* Sn3Se4Te2 (space group P-3m1), (0001)-plane biaxial strain: -2%: PBE+D3(BJ) V/N 26 Å³ per atom
* hcp Lu: WC N(E) within ~0.2 eV of EF 1.637 states/eV per atom, Fermi-surface average of vF 3.046 10⁵ m/s